formula, symmetry, method, mass density [g/cm3], energy above the convex hull of competing phases [meV per atom], DOS at E_F [per eV per atom]
Au4Cu20La3Ba, Pm, PBEsol, 10.10, 42, 0.46